Computed values

an optimally tuned hybrid (PBE-based) gives V2MgRb2Cs4O8Te [P-3m1] a tuned amount of Fock exchange in the short range of 44.4 % and a mean-square spread of the Wannier orbital chosen for optimal tuning of 3.93 Å².

HSE gives BaB5C2N2H3 [Cm] a formation energy of -0.63 eV per atom.

r²SCAN gives Hf2Zr3Ge5 [R-3m] a B_0 of 118 GPa.

r2SCAN+rVV10 gives Al5As3S3 [I212121] an elastic shear modulus of 34 GPa and a tensile modulus of 85 GPa.

r²SCAN predicts that Al3CuHfLu [R3m] has a cell volume per atom of 17.2 Å³ per atom.

r²SCAN predicts that V3FeN4 [Cm] has a cell volume per atom of 8.9 Å³ per atom.

RPBE predicts that the (116) face of Ni3SmGe3 [I4/mmm] (remark: on (116), nearest to Ge and Ni) has a dissociation barrier of adsorbed CO2 (RPBE) of 1.14 eV, a RPBE energy barrier for dissociative chemisorption of CO2(g) of 0.65 eV, an E_ads(dissociated CO2, adjacent fragments, RPBE) of 0.22 eV and a DFT-RPBE transition state energy for dissociative chemisorption of CO2 of 0.65 eV.

r2SCAN+rVV10 predicts that GaCsF3 [Fm-3m] has an elastic shear modulus of 17 GPa and a tensile modulus of 44 GPa.

r²SCAN predicts that AuAs2 [Pbcn] has a net spin moment of 0.00 Bohr magnetons per atom.

r2SCAN+rVV10 predicts that RbGa2Ge [I4/mmm] has a ρ_calc of 3.81 g cm⁻³, an energy relative to the most stable decomposition products of 128 meV/atom and a cohesive energy per atom of 2.82 eV per atom.

r²SCAN gives Sc3YO6 [Ia-3] a formation energy of -3.83 eV per atom.

r²SCAN predicts that Li2LaBC2 [I4/mmm] has a formation energy of -0.22 eV per atom.

r²SCAN predicts that Zr3AlGeSiSe3 [P-4m2] has a B_0 of 112 GPa.

PBE0 gives Ti8LaCa6LiO24 [Pm] a cell volume per atom of 11.2 Å³ per atom.

r²SCAN gives TiNi5Pt5ZnAl8 [I-4m2] a cell volume per atom of 13.3 Å³ per atom.

r2SCAN+rVV10 gives BiSbS3 [Pnma] a B_0 of 34 GPa.

r²SCAN gives BeMnMoNb3Si2 [C2/m] a largest local moment of 2.72 Bohr magnetons, a saturation magnetisation μ_0M_s of 0.00 T, a magnitude of the spin polarisation of the Fermi-level density of states of 0.00 % and an energy of the lowest non-ferromagnetic order relative to the ferromagnetic state of -61 meV per magnetic atom.

r²SCAN predicts that the (001) face of NiTbB [P4/nmm] has a WF of 3.32 eV.

r2SCANh predicts that PdDySb [F-43m] (remark: 4f levels left out) has a calculated E_g^dir of 1.46 eV and a calculated fundamental gap including spin–orbit effects of 0.53 eV.

r2SCAN+rVV10 gives Cs9SbTe3 [Pm-3m] a cell volume per atom of 54.6 Å³ per atom.

an optimally tuned hybrid (PBE-based) gives In2Ag2SiS6 [Cc] a tuned amount of Fock exchange in the short range of 27.3 % and a mean-square spread of the Wannier orbital chosen for optimal tuning of 2.05 Å².

r²SCAN predicts that Hf8W8C16H [P-6m2] (no spin) has a cell volume per atom of 10.9 Å³ per atom.

r²SCAN gives La3CmW6O24 [P1] an elastic shear modulus of 31 GPa and a tensile modulus of 80 GPa.

r²SCAN predicts that LiAu3Hf2O6 [C2/m] has a formation energy of -2.14 eV per atom.

r2SCAN+rVV10 predicts that Th2CBr [R-3m] (remark: with spin-orbit coupling) has an energy relative to the most stable decomposition products of 31 meV/atom.

r²SCAN gives a neutral O vacancy in HfTi2O6 [P-31m] (O-rich) a formation energy E_f of 6.07 eV.

the study of a defect (r2SCAN, against HSE06's band edges) gives the point defect V_O in Sn2ZrO6 [P-31m] an energy to form one oxygen vacancy in the most reducing (O-poor) limit, with the Fermi level at the centre of the band gap of 1.36 eV.

HSE predicts that Pr3AsO6 [Cmc21] (remark: 4f levels left out) has a calculated E_g^dir of 4.28 eV and a calculated fundamental gap including spin–orbit effects of 4.20 eV.

r²SCAN predicts that CoNi7OSe15 [P1] has a net spin moment of 0.00 Bohr magnetons per atom.

HSE gives MgBeS2 [Pna21] a calculated E_g^dir of 5.23 eV.

r²SCAN gives Fe3MnN5 [P3m1] a formation energy of 0.02 eV per atom.

r2SCAN+D4 gives rhombohedral graphite (C) [R-3m] a ρ_calc of 2.26 g cm⁻³, an energy relative to the most stable decomposition products of 0 meV/atom and an electronic density of states at the Fermi level N(E_F) of 0.00 per eV per atom. Measurements on C (graphite, P63/mmc) find a density of 2.25 g/cm³ (fibre).